| Compound | Space group | System | Functional | Remark | Result |
|---|---|---|---|---|---|
| cubic Sc2O3 | Ia-3 | interstitial Au | DD-RSH-CAM | a lower state may be missing; spin-orbit coupling matters here, and is left out; less sure for a partly filled d or f shell; an unsure finite-size correction; a charge may not be stable; the carriers may be the host's own; the host's gap may be too wide; this method missed its lab check | ε(+5/+4) − E_v 1.11 eV; E_c − ε(+5/+4) 6.16 eV |
| bare TiN(100) | - | surface Ti atom (bonded to 5 N, and to Ga of the adsorbate; 0.1 Å below the adsorbate-free surface's top heavy atom) beside the adsorbed product of the step GaEt3 → GaEt2* + Et*, coverage 0.86 per nm² | r²SCAN ΔSCF on r²SCAN+rVV10 geometries | its lab check passed, but had no case like this; the product may have lower forms | Ti 2p3/2 chemical shift referenced to the substrate's own Ti 2p3/2 line -0.10 eV; initial-state component of the Ti 2p3/2 binding energy shift with respect to the substrate line -0.25 eV; ΔBE_final(Ti 2p3/2) vs. substrate peak 0.15 eV |
| slab model of the orthorhombic Pca21 Hf0.5Zr0.5O2 (001) surface (free-standing, 6 cation layers) | - | polar axis c, Hf and Zr in alternate planes, with 1 × (O added as a peroxide) on each face per 26 Å² cell, faces named by its polarization as cut | one-shot HSE06 on r²SCAN+rVV10 orbitals and geometries | not checked against measurements; the film left that phase as it relaxed, and what it became depends on the search; rough, as the bare film leaves this phase | peroxide formation energy per added O, referenced to the clean slab and O2 (negative = exothermic) 0.311 eV |
| non-crystalline In-Zn oxide of metal composition In:Zn = 1:3 | - | O atom (bonded to 2 In and 2 Zn; 3.34 Å from the defect) at interstitial H (charge +1; as a hydroxyl; nearest metals Zn at 2.4 Å, In at 2.5 Å, Zn at 2.5 Å, In at 2.6 Å and Zn at 3.0 Å) | LAK on r²SCAN geometries | such values missed their lab check; a learned potential made the glass | ¹⁷O quadrupolar coupling constant C_Q 1.22 MHz |
| bare W(110) | - | surface W atom (bonded to 10 W, and to Ti of the adsorbate; level with the adsorbate-free surface's top heavy atom; one of 2 alike) beside the adsorbed product of the step TiCl3* → TiCl2* + Cl* (earlier: TiCl4 dissociates at its bond to Cl), coverage 0.88 per nm² | RPBE ΔSCF on r²SCAN+rVV10 geometries | its lab check passed, but had no case like this; the product may have lower forms | BE(W 4f7/2) relative to the Fermi edge with single-line experimental calibration 30.88 eV; W 4f7/2 chemical shift referenced to the substrate's own W 4f7/2 line -0.51 eV |
| amorphous Ta3N5 | - | reaction Ta-N + H2 → Ta-H + H-N of one molecule with one Ta-N bond, at one 2.2 Å bond picked for a low transition state and for a low product, with the attacked Ta bonded to 6 N, and the leaving N to 3 Ta at angles of 94° and 172° to the bond | transition-state theory on r²SCAN+rVV10 | not checked against measurements; a learned potential made the glass; the attacked bond doesn't fully break; no tunnelling or back reaction | log10 of the pre-exponential factor in s⁻¹ at 25 °C, including the zero-point contribution 13.1; log10 of the pre-exponential factor in s⁻¹ at 400 °C, including the zero-point contribution 12.8; log10 of the pre-exponential factor in s⁻¹ at 900 °C, including the zero-point contribution 12.6 |
| wurtzite GaN with 16.7% Mg and 16.7% Hf on the cation sublattice | - | (0001) film, in-plane biaxial strain +2%, a single quasi-random Ga32Mg8Hf8N48 configuration, best (lowest) unconstrained path found for reversing P in 48 f.u. | r2SCAN meta-GGA | not checked against measurements | energy barrier to polarisation reversal, ΔE_b 77.7 meV per formula unit |
| amorphous In-Ga-Zn oxide (In:Ga:Zn = 2:3:1) | - | Ga atom (bonded to 4 O; 3.52 Å from the defect) at an O vacancy holding one H (charge +1; as H on metal; the missing O was bonded to 2 In and 2 Ga; nearest metals Ga at 1.9 Å, Ga at 2.4 Å, In at 2.4 Å, In at 2.8 Å and In at 3.4 Å) | LAK on r²SCAN geometries | such values missed their lab check; a learned potential made the glass | ⁷¹Ga quadrupolar coupling constant C_Q -30.6 MHz |